{"formula": "rock-salt SbSn", "xc": "PET-MAD-S 1.6 (machine-learned potential)", "compression modulus [GPa]": 57}
{"formula": "IrTi2", "sg": "#227", "xc": "SevenNet-l3i5 (machine-learned potential)", "volume per atom [A^3/atom]": 16.5}
{"formula": "Ga2Ir3Ni", "sg": "#164", "xc": "PET-OMat-S (machine-learned potential)", "compression modulus [GPa]": 229}
{"formula": "Ac2H4S", "sg": "#166", "xc": "hybrid DFT (HSE06)", "unit-cell edge length a [Å]": 4.181, "lattice parameter c [Å]": 22.78, "ρ_calc [g cm⁻³]": 7.081, "average nearest-neighbor distance [Å]": 2.547}